First-principles data

rocksalt strontium monoselenide
functional: PET-MAD, Reuss's bound at 300 K, on a structure that the potential relaxed and DFT didn't
bulk elastic modulus: 43 GPa
measured: bulk modulus 43 GPa (NaCl type, mean cation polyhedral modulus, equals crystal's by symmetry)

CaTiSiO5 (C2/c)
functional: PBEsol, Reuss's bound at 300 K, on the crystal relaxed again in that
bulk elastic modulus: 120 GPa
measured: bulk modulus 131.4 GPa (titanite A2/a, isothermal, high-pressure A2/a phase, fit to data above 3.6 GPa, K' fixed at 4, high-pressure X-ray diffraction)